Computed values

thortveitite-type Cd2As2O7(110) surface, t_film = 5.6 Å by DFT-PBE => electron affinity 5.45 eV
rock-salt LiCl(110) surface (Fm-3m, #225), t_film = 9.0 Å by hybrid DFT (HSE06) => electron affinity 1.36 eV
wurtzite AlSb (P63mc), (11-20) surface, 6.5 Å film by HSE06@PBE => electron affinity 4.22 eV; vs experimental value: AlSb (zincblende, F-43m): electron affinity = 3.64 eV (300 K)
GeBi2Se2Te2 (R3m, #160), atomically thin sheet, layer count 1 by DFT (LDA) (remark: doubtful) => electron affinity 5.11 eV